Computed values

| crystal | case | method | remark | relative enthalpy ΔH at 298 K (isolated reactants taken as zero) [kJ/mol] |
|---|---|---|---|---|
| reactant complex of the gas-phase reaction Hf(CH3O)(MeCp)2(CH3) + SiH3NHSiH3 → Hf(N(SiH3)2)(MeCp)2(CH3) + CH3OH | singlet; second reactant: a molecular model of an imide bridge; surface modeled: silicon nitride | PW6B95-D3(BJ)//ωB97X-D3(BJ) | not checked against measurements | -31.8 |
| exit-channel complex of the gas-phase RuCl4 + SiCl3 → RuCl3 + SiCl4 abstraction | doublet | PW6B95-D3(BJ)//ωB97X-D3(BJ) | not checked against measurements; a ground state's spin is unsure | -205.1 |
| the reactant complex of the gas-phase abstraction Cu(iPr-amd) + CH3 → Cu(CH3CH(CH2)NC(CH3)NCH(CH3)CH3) + CH4 | doublet; iPr-amd: N,N'-diisopropylacetamidinate | PBE0-D3(BJ)//ωB97X-D3(BJ) | not checked against measurements | -169.9 |
| the reactant complex of the gas-phase reaction Si(CH3)2(N(CH3)2)2 + Si(OH)(CH3)(OSiH3)2 → Si(CH3)(OSiH3)2(OSi(CH3)2(N(CH3)2)) + HN(CH3)2 | singlet; second reactant: a molecular model of a silanol beside a methyl; surface modeled: a low-k organosilicate | PBE0-D3(BJ)//ωB97X-D3(BJ) | not checked against measurements | -50.7 |
| intermediate of the gas-phase insertion Co(tmeda)Cl2 + SiH2 → Co(SiH2Cl)(tmeda)Cl | quartet, with both the old and the new bonds, off the path; tmeda: tetramethylethylenediamine | ωB97M-V//ωB97X-D3(BJ) | not checked against measurements | -100.2 |
| product complex for the gas-phase silylation reaction IrCl3 + Si2H6 → Ir(SiH3)Cl2 + SiH3Cl | triplet | ωB97M-V//ωB97X-D3(BJ) | not checked against measurements; strong spin-orbit coupling is left out | -204.5 |
| the reactant complex of the gas-phase abstraction Ga(CH3)3 + CH3 → Ga(CH2)(CH3)2 + CH4 | doublet | r2SCAN-D4//ωB97X-D3(BJ) | not checked against measurements | -22.0 |
| reactant complex of the gas-phase reaction Al(CH3CH(CH3)O)(CH3)2 + Si(OOH)(OSiH3)3 → Al(OOSi(OSiH3)3)(CH3)2 + CH3CH(CH3)OH | singlet; second reactant: a molecular model of a hydroperoxide; surface modeled: silica | ωB97M-V//ωB97X-D3(BJ) | not checked against measurements | -111.4 |
| the reactant complex of the gas-phase reaction CH3C(O)OH + cyclo[OSiH2OSiH2] → CH3C(O)OSiH2OSiH2OH | singlet; second reactant: a molecular model of a siloxane ring of two Si; surface modeled: silica | PBE0-D3(BJ)//ωB97X-D3(BJ) | not checked against measurements | -59.3 |
| reactant adduct in the vapor-phase ligand-exchange step MoF5 + SiH2Cl2 → MoClF4 + SiH2ClF | doublet | PBE0-D3(BJ)//ωB97X-D3(BJ) | not checked against measurements | -27.8 |
| pre-reactive complex in the gas-phase insertion reaction of BBr3 with SiH2 to give BBr2SiH2Br | singlet | r2SCAN-D4//ωB97X-D3(BJ) | not checked against measurements | -105.0 |
| the product complex of the gas-phase ligand exchange IrF6 + SiCl4 → IrClF5 + SiCl3F | quartet | PW6B95-D3(BJ)//ωB97X-D3(BJ) | not checked against measurements; strong spin-orbit coupling is left out | -101.8 |
| the product complex of the gas-phase ligand exchange Cu(iPr-amd) + AlCl3 → CuCl + Al(iPr-amd)Cl2 | singlet; iPr-amd: N,N'-diisopropylacetamidinate | ωB97M-V//ωB97X-D3(BJ) | not checked against measurements | -301.8 |
| the reactant complex of the gas-phase protolysis ScBr3 + HCOOH → Sc(HCOO)Br2 + HBr | singlet | PW6B95-D3(BJ)//ωB97X-D3(BJ) | not checked against measurements | -146.4 |
| intermediate of the gas-phase ligand exchange Pt(MeCp)(CH3)3 + AlH3 → PtH(CH3)3 + AlH2(MeCp) | singlet, with both the old and the new bonds | ωB97M-V//ωB97X-D3(BJ) | not checked against measurements | -119.4 |
| the reactant complex of the gas-phase reaction Al(CH3CH(CH3)O)(CH3)2 + cyclo[NHSiH2NHSiH2] → Al(NHSiH2NHSiH2OCH(CH3)2)(CH3)2 | singlet; second reactant: a molecular model of a silazane ring of two Si; surface modeled: silicon nitride | PW6B95-D3(BJ)//ωB97X-D3(BJ) | not checked against measurements; a structure keeps a stray imaginary mode | -94.1 |